{"formula": "SrSnZr2O6", "sg": "R3", "xc": "hybrid DFT (HSE06)", "calculated band gap [eV]": 4.07}
{"formula": "cubic Laves phase Fe2Zr", "xc": "mBEEF", "calculated band gap [eV]": 0.00}
{"formula": "Nb8Re", "sg": "I4/mmm, tetragonal", "xc": "r²SCAN+rVV10", "calculated band gap [eV]": 0.00}
{"formula": "Cd3ZnSSe3", "sg": "P3m1", "case": "-0.75% uniaxial strain along [1-100]", "xc": "PBE0-1/3", "calculated band gap [eV]": 2.77}
{"formula": "monoclinic AlNbO4", "sg": "C2/m", "case": "+1.5% uniaxial strain along [010], other dimensions held", "xc": "hybrid DFT (HSE06)", "calculated band gap [eV]": 5.17}
{"formula": "CaCo2Ga2", "sg": "I4/mmm, tetragonal", "case": "lattice parameters set to CaCo2Si2 values", "xc": "HISS+SOC", "calculated band gap [eV]": 0.00}
{"formula": "sodium cyanide", "sg": "R3m, rhombohedral", "xc": "hybrid DFT (HSE06)", "calculated band gap [eV]": 6.96}
{"formula": "HfS3Se3TiZr", "sg": "Cm, monoclinic", "xc": "DFT (r2SCAN)", "calculated band gap [eV]": 0.44}